{"formula": "an adlayer of NH2 on Mo(321)", "case": "1.11 nm² cell", "xc": "rev-vdW-DF2", "WF at 0.9 per nm² [eV]": 4.12, "layer-averaged Bader charge of the adsorbates at a surface density of 0.9 nm⁻² [e]": -0.51, "WF at 3.6 per nm² [eV]": 3.18, "layer-averaged Bader charge of the adsorbates at a surface density of 3.6 nm⁻² [e]": -0.51, "WF at 5.4 per nm² [eV]": 2.84, "layer-averaged Bader charge of the adsorbates at a surface density of 5.4 nm⁻² [e]": -0.50}
{"formula": "N-adsorbed Ru(0001) (θ = 15.9 N/nm², initially adsorbate-free surface)", "case": "lateral cell area of 0.76 nm²", "xc": "RPBE//r2SCAN+rVV10", "remark": "a rebuilt layer, which a real surface needn't reach; r2SCAN+rVV10 missed its lab check on level shifts", "work function Φ [eV]": 5.35, "change in surface work function compared with the surface before modification [eV]": 0.56}
{"formula": "an adlayer of AlCl on W(110)", "case": "1.14 nm² cell", "xc": "rev-vdW-DF2", "remark": "a forced packing, past saturation", "WF at 13.2 per nm² [eV]": 4.88, "layer-averaged Bader charge of the adsorbates at a surface density of 13.2 nm⁻² [e]": 0.55}
{"formula": "cubic Cu", "sg": "Fm-3m", "case": "freestanding 0.88-nm-thick (110)-oriented thin film, 7-layer slab", "xc": "PBEsol on rescaled r2SCAN geometries", "remark": "this method missed its lab check on elements' work functions", "work function [eV]": 4.44}